C₁₈H₁₂P₄ (P1̄), P = 2 GPa / r2SCAN0 / computed E_gap 1.61 eV
WPt6Ti5 (Cmmm), on the lattice of WRu6Ti5 / r2SCAN+D3(BJ) / mean density of states in a window of roughly ±0.4 eV centred on EF 0.843 states/eV per atom
HfFe₆Ir (P4/mmm) / SevenNet-0 (machine-learned potential) (remark: doubtful: it relaxed to a cell whose proportions differ from the given one's by over 8%) / elastic stiffness constant C44 66.06 GPa / ν (Hill average) 0.431 / longitudinal sound velocity vl (polycrystalline) 4.584 km s⁻¹ / shear sound speed (polycrystalline) 1.591 km s⁻¹ / ΘD (elastic) 229.1 K
SrCd2Br6 (C2/m) / GLLB-SC (remark: doubtful) / harmonic mean of the directional hole effective masses 1.595 m_e
Fe5Al3 (Cmmm), -1.5% uniaxial strain along [001] / HSE06 (remark: doubtful: the cells may be in different spin or electronic states, so their differences needn't come from the stated change) / net magnetic moment μ 1.50 μB per atom
Sc2Sb4O8BrCl (I4/mmm) / PBEsol / bulk modulus K 89 GPa
KU2S6 (Immm) / MS-B86bl / mean density of states in a window of roughly ±0.2 eV centred on EF 1.125 states/eV per atom / spin polarization ratio near the Fermi energy 90.53 % / highest spin magnetic moment among all atomic sites 1.788 Bohr magnetons
InGaMgSe₄ (R3m) / PBEsol+D3 / bulk modulus K 50 GPa
C₆H₅NO₂ (P1̄), P = 2 GPa / HSE06+D3 / lattice parameter a 6.100 Å / density 1.701 g/cm3 / mean nearest-neighbour distance 1.138 Å / smallest first-neighbour distance of carbon 1.077 Å / volumetric strain -10.30 %
NbNi₆Ge₆ (P6/mmm) / optB88-vdW / computed E_gap 0.00 eV
ordered In₀.₇₅Ga₀.₁₂₅Al₀.₁₂₅N (P3m1) / GFN1-xTB (tight binding) / Hill-averaged shear modulus GH 32.97 GPa / aggregate Young's modulus Y (VRH) 87.20 GPa / elastic stiffness constant C11 130.0 GPa / elastic stiffness constant C12 60.41 GPa / elastic stiffness constant C13 52.57 GPa / elastic stiffness constant C33 145.2 GPa
Sr₄SbAsBr₂ (I4̄m2) / PBEsol / elastic stiffness constant C33 39.64 GPa / elastic stiffness constant C44 13.30 GPa / ν (Hill average) 0.239 / longitudinal sound velocity vl (polycrystalline) 3.498 km s⁻¹ / shear sound speed (polycrystalline) 2.049 km s⁻¹ / ΘD (elastic) 210.2 K
Nb₃Mo₂Ru₅ (P4/mmm) / HSE06 / mean density of states in a window of roughly ±0.2 eV centred on EF 0.841 states/eV per atom
LaMnSiN (P4/nmm) / r²SCAN (remark: doubtful) / elastic stiffness constant C44 81.18 GPa / orbital moment of the most magnetic element 0.015 Bohr magnetons / ν (Hill average) 0.257 / longitudinal sound velocity vl (polycrystalline) 5.712 km s⁻¹ / shear sound speed (polycrystalline) 3.269 km s⁻¹ / ΘD (elastic) 429.6 K
Hf₂TiCrN₄ (Cmmm) / r²SCAN (remark: doubtful) / net magnetic moment μ 0.18 μB per atom
Pt5NiPdSi2 (I-4m2), +1% biaxial strain in the (001) plane / r²SCAN / mean density of states in a window of roughly ±0.2 eV centred on EF 0.644 states/eV per atom / E_strain 2.055 meV atom⁻¹ / average in-plane stress (σxx + σyy)/2 (tensile > 0) 2.000 GPa